Simulation summary

[PBEsol (partly with r2SCAN force constants) + T-matrix and Boltzmann transport] C in Fd-3m, Mg on C's site, neutral, 2 unpaired electrons (remark: the same calculation in r2SCAN missed its lab check; leaves out scattering by the defect's spin or reorientation; rough, as it's largely extrapolated to long waves; rough, as its spin state depends on the k-points; sensitive to a small gap between the defect's levels): lattice thermal conductivity at room temperature for a defect concentration of 1 × 10²¹ cm⁻³ = 67.8 W m-1 K-1
[HISS] O vacancy in amorphous In-Ga-Sn-Zn oxide (In:Ga:Sn:Zn = 2:1:1:2), mean value over the sites (remark: a learned potential made the glass; not checked against measurements): lowest single-step vacancy migration energy, charge state +2 = 0.59 eV
[HSE06 on r2SCAN geometries] amorphous In-Ga oxide (In:Ga = 1:1), O atom (bonded to 4 In; to 3 In without the defect; 3.02 Å from the defect) at an O vacancy with one H 3.2 Å away (charge -1; as H on metal; the missing O was bonded to 3 In and 1 Ga; the metals nearest to the vacant site are Ga at 1.7 Å, In at 1.8 Å, In at 2.5 Å, Ga at 3.6 Å and Ga at 3.7 Å) (remark: such values missed their lab check; a learned potential made the glass; metals trap two of the electrons, and in HSE06 such forms are almost never as stable as charge +1): ¹⁷O NMR quadrupolar coupling parameter C_Q = -3.46 MHz
[HSE06 hybrid DFT] beta-SiC, B atom occupying a C lattice site paired with an Al atom occupying a Si lattice site, lowest formation energy configuration for each q (remark: not checked against measurements): lowest principal elastic dipole moment at charge -1 and EF = Ev (positive sign: defect expands the lattice) = 6.3 eV, intermediate principal value of the elastic dipole tensor (positive = expansive) for charge state -1, Fermi level at the VBM = 15.3 eV, largest eigenvalue of the defect force-dipole tensor at charge -1, with the Fermi level at the valence band edge (positive when the defect expands the lattice) = 15.3 eV
[RPBE on r2SCAN geometries] TaN in P-6m2, No. 187, Bi diffusion by exchange with a vacancy, replacing tantalum, with a tantalum-site vacancy as its partner (remark: the same calculation in r2SCAN missed its lab check; a structure wasn't relaxed in its final electronic state): extrinsic diffusion activation energy (fixed vacancy concentration) = 2.85 eV
[r2SCAN+rVV10] otherwise clean GaN(10-10) under +1.5% in-plane strain, reaction H* + H* → H2(g) (recombinative desorption) at two bonded surface atoms (Ga-H and N-H), periodic surface cell, 1.35 nm² (remark: not checked against measurements): reaction energy ΔEr to the isolated products = 1.90 eV, surface reaction energy excluding product desorption = 1.75 eV, desorption energy of the gaseous product = 0.15 eV
[r2SCAN on HSE06 geometries] ZnO, interstitial N, charge 0, spin 1/2, about Cs symmetry, nucleus: O with 1 N at 1.36 Å and 2 Zn at 1.97 Å, 1.36 Å from the atom with the most spin (remark: in a test radical the isotropic part was over 25% off the all-electron value): isotropic ¹⁷O HFCC = -35.7 MHz, ¹⁷O anisotropic hfi parameter (A∥ − a)/2 = -33.8 MHz
[ωB97M-V//ωB97X-D3(BJ)] gas-phase dissociation SiCl3(hmds)⁺ → SiCl2(hmds) + Cl⁺, hmds: bis(trimethylsilyl)amido (remark: not checked against measurements): 0 K dissociation energy = 8.96 eV